GaAl<sub>2</sub>Sb<sub>3</sub> in P3m1, under an applied pressure of 4 GPa / GW (G0W0@PBE) / calculated electronic band gap 1.3 eV